{"formula": "ordered Al0.875In0.125P", "sg": "P-3m1", "xc": "HSE06 hybrid DFT", "calculated energy gap [eV]": 0.0}
{"formula": "AgZnVO4", "case": "(100) slab, approximately 8 Å thick, with Se on the outermost O sites", "xc": "HSE06 hybrid DFT", "calculated energy gap [eV]": 2.4}
{"formula": "PbO2 (plumbic oxide)", "sg": "Pnma", "case": "(001) facet, thickness t = 11.3 Å", "observed": "bulk PbO2 (β, P42/mnm): optical gap 1.7 eV", "xc": "HSE06 hybrid DFT", "calculated energy gap [eV]": 1.3}
{"formula": "SrCaAu2Ga2", "sg": "P-3m1", "xc": "HISS", "calculated energy gap [eV]": 0.0}